Computed values

1. RaPaO2N in P4/mmm: DFT (r2SCAN) electrons per atom (filled shells, N 2p) 4.0, band centre from the valence band top (filled shells, N 2p) -1.83 eV
2. C9H13NO2S in P21: r2SCAN+rVV10 electrons per atom (filled shells, C 2p) 2.9, band centre from the valence band top (filled shells, C 2p) -4.62 eV, electrons per atom (filled shells, H 1s) 0.6, band centre from the valence band top (filled shells, H 1s) -5.37 eV, electrons per atom (filled shells, O 2p) 4.8, band centre from the valence band top (filled shells, O 2p) -4.04 eV
3. O8 S2 Sb1 Tl1 in P-3: DFT (r2SCAN) electrons per atom (filled shells, Tl 6s) 2.0, band centre from the valence band top (filled shells, Tl 6s) -2.59 eV, electrons per atom (filled shells, Tl 6p) 0.4, band centre from the valence band top (filled shells, Tl 6p) -3.97 eV, electrons per atom (filled shells, Sb 5s) 1.9, band centre from the valence band top (filled shells, Sb 5s) -5.93 eV
4. C20H12N2O8 in P-1: r2SCAN+rVV10 electrons per atom (filled shells, N 2p) 2.9, band centre from the valence band top (filled shells, N 2p) -7.00 eV
5. Ag2 Au3 Ca2 in C2/m: DFT (r2SCAN) electrons per atom (filled shells, Ag 4d) 9.9, band centre from the Fermi level (filled shells, Ag 4d) -4.75 eV, electrons per atom (filled shells, Au 5d) 9.8, band centre from the Fermi level (filled shells, Au 5d) -4.58 eV
6. Ac2 Cl1 F5 in Immm: DFT (r2SCAN) electrons per atom (filled shells, F 2p) 5.5, band centre from the valence band top (filled shells, F 2p) -2.12 eV
7. CaLa3Ru in Pm-3m: DFT (r2SCAN) electrons per atom (filled shells, La 5d) 2.2, band centre from the Fermi level (filled shells, La 5d) -1.50 eV, electrons per atom (filled shells, La 4f) 0.2, band centre from the Fermi level (filled shells, La 4f) -1.59 eV, electrons per atom (filled shells, Ru 4d) 7.4, band centre from the Fermi level (filled shells, Ru 4d) -2.41 eV
8. Ag1 Pt3 Sn4 Y2 in P-4m2: DFT (r2SCAN) electrons per atom (filled shells, Y 4d) 2.0, band centre from the Fermi level (filled shells, Y 4d) -2.24 eV, electrons per atom (filled shells, Pt 5d) 9.1, band centre from the Fermi level (filled shells, Pt 5d) -3.70 eV, electrons per atom (filled shells, Ag 4d) 9.8, band centre from the Fermi level (filled shells, Ag 4d) -5.44 eV
9. Au1 Nb1 in Cmme: DFT (r2SCAN) electrons per atom (filled shells, Nb 4d) 4.2, band centre from the Fermi level (filled shells, Nb 4d) -2.08 eV, electrons per atom (filled shells, Au 5d) 9.6, band centre from the Fermi level (filled shells, Au 5d) -4.96 eV
10. In3 La2 Zn1 in Pmm2: DFT (r2SCAN) electrons per atom (filled shells, La 5d) 2.3, band centre from the Fermi level (filled shells, La 5d) -1.75 eV, electrons per atom (filled shells, La 4f) 0.1, band centre from the Fermi level (filled shells, La 4f) -1.34 eV, electrons per atom (filled shells, Zn 3d) 9.9, band centre from the Fermi level (filled shells, Zn 3d) -7.39 eV
11. Cd2 Cl8 Pd1 Rb2 in C2/m: r2SCAN+rVV10 electrons per atom (filled shells, Rb 4p) 6.0, band centre from the valence band top (filled shells, Rb 4p) -9.14 eV, electrons per atom (filled shells, Cd 4d) 10, band centre from the valence band top (filled shells, Cd 4d) -7.35 eV, electrons per atom (filled shells, Pd 4d) 8.8, band centre from the valence band top (filled shells, Pd 4d) -1.46 eV
12. LiTl2USe4 in P2/m: r2SCAN+rVV10 electrons per atom (filled shells, Tl 6s) 1.9, band centre from the valence band top (filled shells, Tl 6s) -4.40 eV, electrons per atom (filled shells, Tl 6p) 1.0, electrons per atom (filled shells, U 6d) 2.6, electrons per atom (filled shells, U 5f) 2.8, band centre from the valence band top (filled shells, U 5f) -0.90 eV
13. Ca2 Ge2 Ru1 in C2/m: DFT (r2SCAN) electrons per atom (filled shells, Ru 4d) 7.7, band centre from the Fermi level (filled shells, Ru 4d) -2.12 eV, electrons per atom (filled shells, Ge 4s) 1.6, band centre from the Fermi level (filled shells, Ge 4s) -8.57 eV, electrons per atom (filled shells, Ge 4p) 3.3, band centre from the Fermi level (filled shells, Ge 4p) -2.52 eV
14. Ca1 Cu4 La2 Si4 in Immm: DFT (r2SCAN) electrons per atom (filled shells, Si 3p) 3.4, band centre from the Fermi level (filled shells, Si 3p) -2.61 eV
15. Ba1 La1 N4 Tc1 in P21/m: DFT (r2SCAN) electrons per atom (filled shells, Ba 5p) 6.0, band centre from the valence band top (filled shells, Ba 5p) -11.64 eV, electrons per atom (filled shells, La 5d) 1.4, band centre from the valence band top (filled shells, La 5d) -2.12 eV, electrons per atom (filled shells, La 4f) 0.2, band centre from the valence band top (filled shells, La 4f) -1.08 eV
16. GdRu2Ge2 in I4/mmm: DFT (r2SCAN) electrons per atom (filled shells, Gd 5d) 1.9, band centre from the Fermi level (filled shells, Gd 5d) -2.67 eV, electrons per atom (filled shells, Gd 4f) 7.1, band centre from the Fermi level (filled shells, Gd 4f) -5.43 eV, electrons per atom (filled shells, Ru 4d) 7.5, band centre from the Fermi level (filled shells, Ru 4d) -2.22 eV
17. I2 Li1 O4 Sb3 in Amm2: DFT (r2SCAN) electrons per atom (filled shells, I 5p) 5.4, band centre from the valence band top (filled shells, I 5p) -1.70 eV
18. Ba3 In4 Ir4 in I-43m: DFT (r2SCAN) electrons per atom (filled shells, In 5p) 2.4, band centre from the Fermi level (filled shells, In 5p) -2.35 eV
19. Ag1 In4 Sn1 in Fddd: DFT (r2SCAN) electrons per atom (filled shells, Sn 5s) 1.6, band centre from the Fermi level (filled shells, Sn 5s) -6.58 eV, electrons per atom (filled shells, Sn 5p) 2.4, band centre from the Fermi level (filled shells, Sn 5p) -2.97 eV
20. C10H7FN2O2 in P21: r2SCAN+rVV10 electrons per atom (filled shells, C 2p) 2.5, band centre from the valence band top (filled shells, C 2p) -5.29 eV, electrons per atom (filled shells, H 1s) 0.6, band centre from the valence band top (filled shells, H 1s) -6.56 eV, electrons per atom (filled shells, O 2p) 4.6, band centre from the valence band top (filled shells, O 2p) -3.66 eV
21. Cl6 In1 Na1 Pa1 in P-31c: r2SCAN+rVV10 electrons per atom (filled shells, In 5s) 1.9, band centre from the valence band top (filled shells, In 5s) -3.14 eV, electrons per atom (filled shells, In 5p) 0.7, electrons per atom (filled shells, Pa 6d) 2.1, electrons per atom (filled shells, Pa 5f) 1.8, band centre from the valence band top (filled shells, Pa 5f) -1.56 eV
22. Co1 Pd4 Zn5 in P4/mmm: DFT (r2SCAN) electrons per atom (filled shells, Co 3d) 8.0, band centre from the Fermi level (filled shells, Co 3d) -1.91 eV, electrons per atom (filled shells, Pd 4d) 9.6, band centre from the Fermi level (filled shells, Pd 4d) -3.40 eV, electrons per atom (filled shells, Zn 3d) 10, band centre from the Fermi level (filled shells, Zn 3d) -7.47 eV
23. O11 Sr4 Ti4 in Amm2: r2SCAN+U electrons per atom (filled shells, Ti 3d) 2.1, band centre from the Fermi level (filled shells, Ti 3d) -5.54 eV, electrons per atom (filled shells, O 2p) 5.1, band centre from the Fermi level (filled shells, O 2p) -5.29 eV
24. Ag1 Au1 Pt1 Y1 in F-43m: DFT (r2SCAN) electrons per atom (filled shells, Au 5d) 9.6, band centre from the Fermi level (filled shells, Au 5d) -4.78 eV